First-principles data

[DD-r2SCANH] Al6S2OSe6 (Imm2, orthorhombic): calculated bandgap energy = 4.52 eV
[hybrid DFT (HSE06)] CuInSnTe2Se2 (P1): calculated bandgap energy = 1.13 eV
[GAM] Sc6HfTi3N8 (Cm): calculated bandgap energy = 0.00 eV
[hybrid DFT (HSE06)] Sc3Cu (Pnma), (001) surface, 9.0 Å film: calculated bandgap energy = 0.00 eV
[TASK] CaRuSn (P4/nmm, tetragonal), (100) facet, slab thickness = 6.8 Å: calculated bandgap energy = 0.00 eV
[AM05] La6Pt4NiAuIn6 (P-62m): calculated bandgap energy = 0.00 eV
[hybrid DFT (HSE06)] Pu4BiSb3 (Pm-3m): calculated bandgap energy = 0.00 eV
[mBJ] Al2Te5 (P-1, triclinic): calculated bandgap energy = 1.29 eV
[hybrid DFT (HSE06)] Y3NiIn2Ga3 (P-62m, hexagonal), (10-10) facet, slab thickness = 12.3 Å: calculated bandgap energy = 0.00 eV
[DFT-PBEsol] TiRhAs, thin (110)-oriented layer, ~8 Å thick, indexed on the ordered crystal's axes, outermost As replaced by Bi: calculated bandgap energy = 0.00 eV
[r2SCAN+rVV10] Fe2Ni5 (C2/c, monoclinic), (001) facet, slab thickness = 12.7 Å: calculated bandgap energy = 0.00 eV
[DFT-PBEsol] CsKS (P4/nmm, tetragonal), (100) facet, slab thickness = 7.6 Å: calculated bandgap energy = 1.56 eV
[DFT-PBEsol] CrNi5 (P-62m, hexagonal): calculated bandgap energy = 0.00 eV
[HISS] CdZn2S3 (R3m, rhombohedral): calculated bandgap energy = 3.13 eV
[hybrid DFT (HSE06)] KTlCu2Cl4 (I222, orthorhombic), (100) facet, slab thickness = 11.0 Å: calculated bandgap energy = 3.77 eV
[DD-r2SCANH] AlZn2SbO6 (R3): calculated bandgap energy = 4.91 eV